formula, case, functional, remark, average distance from Mg to its bonded neighbors [Å], shortest Mg–ligand distance [Å], effective co-ordination number of magnesium, largest magnesium shift from the ideal position [Å], average distance from Sc to its bonded neighbors [Å], shortest Sc–ligand distance [Å]
rock-salt MgO with 2 Sc for Mg and 2 N for O in 16 formula units, "lowest arrangement found, stress-free, space group Fmmm", r2SCAN+rVV10, not checked against measurements, 2.118, 2.081, 6, 0.03, 2.139, 2.084